rev-vdW-DF2 gives the band of the Mo-Cl stretch of Cl bonded to Ir and Mo (one mode per cell) at the reacting site after the step MoO2Cl2 → MoOCl2* + O* on bare (111)-oriented Ir (simulation cell of 1.0 nm²) (remark: the product may have lower forms) an average bond length for the stretching mode of 2.331 Å.
PBEsol predicts that the band of the O-H stretch of OH bonded to Hf (the highest in wavenumber of 3 such; one mode per cell) at the reacting site before the step Hf-O-H* + AlMe3 → Hf-O-AlMe2* + CH4 (earlier: HfCl4 binds at O-H and loses Cl as HCl, then H2O replaces the grafted group's Cl with OH, releasing HCl (three times)) on hydroxylated (101) face of α-cristobalite SiO₂ with 4.9 OH nm⁻² present as single silanols (simulation cell of 1.6 nm²) has an average bond length for the stretching mode of 0.964 Å.
PBEsol predicts that the band of the C-C stretch of CH bonded to two C and Rh (mixed with the bend of CH bonded to two C and Rh; skeletal bend at CH bonded to two C and Rh; the 3rd highest in wavenumber of 3 such; one mode per cell) at the reacting site after the step RuCp2 → Ru(C5H5)* + C5H5* on bare (111)-oriented Rh (simulation cell of 1.0 nm²) (remark: the product may have lower forms) has an average bond length for the stretching mode of 1.475 Å.
rev-vdW-DF2 predicts that the band of the symmetric Mo-C stretch of C bonded to three Mo, O and W (mixed with the skeletal bend at C bonded to three Mo, O and W; the higher in wavenumber of 2 such; one mode per cell) at the reacting site after the step W(CO)6 → W(CO)5* + CO* on bare (110)-oriented Mo (simulation cell of 1.1 nm²) (remark: the product may have lower forms) has an average bond length for the stretching mode of 2.244 Å.
r²SCAN+rVV10 predicts that the band of the Ga-O stretch of OH bonded to two Ga (the higher in wavenumber of 2 such; one mode per cell) at the reacting site after the step O-GaMe2* + H2O → O-GaMe(OH)* + CH4 (earlier: GaMe3 binds at O-H and loses Me as CH4) on amorphous InGaZnO₄ slab bearing 6.9 OH per square nanometer of surface (simulation cell of 1.2 nm²) (remark: one small patch, and a learned potential made the glass; the product may have lower forms) has an average bond length for the stretching mode of 1.917 Å, a longitudinal interatomic force constant (Cartesian IFC) of the bond of 9.1 eV/Å² and a fraction of the band's vibrational character from the assigned motion of 80 %.
r²SCAN+rVV10 predicts that the band of the antisymmetric N-H stretch of hydrogen-bonded NH2 bonded to Hf and Si (mixed with the N-H stretch of weakly hydrogen-bonded NH2 bonded to Hf and Si; one mode per cell) at the reacting site after the step N-H* + HfI4 → N-HfI3* + HI on β-Si₃N₄(0001) with NH₂ and NH coverages of 6.0 and 6.0 nm⁻² (simulation cell of 1.5 nm²) (remark: the product may have lower forms) has an average bond length for the stretching mode of 1.017 Å, a longitudinal interatomic force constant (Cartesian IFC) of the bond of 39.4 eV/Å², a fraction of the band's vibrational character from the assigned motion of 53 % and a r(H···I/N) hydrogen bond of 2.55 Å.
r²SCAN+rVV10 gives the band of the O-H stretch of weakly hydrogen-bonded OH bonded to two Hf (one mode per cell) at the reacting site after the step O-H* + MoO2Cl2 → O-MoO2Cl* + HCl on hydroxylated m-HfO₂(001) with 7.6 bridging OH/nm² (simulation cell of 1.1 nm²) (remark: the product may have lower forms) an average bond length for the stretching mode of 0.965 Å, a longitudinal interatomic force constant (Cartesian IFC) of the bond of 47.5 eV/Å² and a length of the H···Cl hydrogen bond of 2.48 Å.
r²SCAN+rVV10 gives the band of the Si-Cl stretch of Cl bonded to Si (mixed with the symmetric Ru-Si stretch of Si bonded to Cl and three Ru; one mode per cell) at the reacting site before the step SiH2Cl* → SiH2* + Cl* (earlier: SiH2Cl2 dissociates at its bond to Cl) on bare (0001)-oriented Ru (simulation cell of 1.0 nm²) (remark: two H had left the Si atom beforehand, which the equation doesn't show) an average bond length for the stretching mode of 2.041 Å, a longitudinal interatomic force constant (Cartesian IFC) of the bond of 15.8 eV/Å² and a fraction of the band's vibrational character from the assigned motion of 65 %.
r²SCAN+rVV10 predicts that the band of the antisymmetric C-H stretch of CH3 bonded to Si (the 3rd highest in wavenumber of 3 such; 2 modes per cell) at the reacting site after the step SiMe3(NMe2) → SiMe3* + NMe2* on GaN(10-10) (bare) (simulation cell of 1.0 nm²) (remark: the product may have lower forms) has an average bond length for the stretching mode of 1.099 Å and a longitudinal interatomic force constant (Cartesian IFC) of the bond of 28.9 eV/Å².
r²SCAN+rVV10 predicts that the band of the Si-Cl stretch of Cl bonded to Si (one mode per cell) at the reacting site before the step Cl* + H* → HCl(g) (at neighbouring atoms of two dimers in one row (Si-Cl and Si-H)) on otherwise clean Si0.75Ge0.25(001)-2×1 (2.4 nm² cell) has an average bond length for the stretching mode of 2.088 Å and a longitudinal interatomic force constant (Cartesian IFC) of the bond of 12.8 eV/Å².
rev-vdW-DF2 gives the band of the O-H stretch of weakly hydrogen-bonded OH bonded to Hf and two La (one mode per cell) at the reacting site after the step O-H* + HfCl4 → O-HfCl3* + HCl on (0001)-oriented hexagonal La₂O₃ with a hydroxylated surface (OH coverage: 10.0 nm⁻²) (simulation cell of 1.2 nm²) (remark: one of several forms of this termination; the product may have lower forms) an average bond length for the stretching mode of 0.980 Å.
PBEsol gives the band of the O-H stretch of hydrogen-bonded OH bonded to two Al and Ti (the lower in wavenumber of 2 such; one mode per cell) at the reacting site after the step O-SiMe3* + TiCl4 → O-TiCl3* + SiMe3Cl (earlier: SiMe3(NMe2) binds at O-H and loses NMe2 as HNMe2) on hydroxylated α-Al2O3(0001), with 15.3 bridging OH per nm² (1.4 nm² cell) (remark: the product may have lower forms) an average bond length for the stretching mode of 1.000 Å.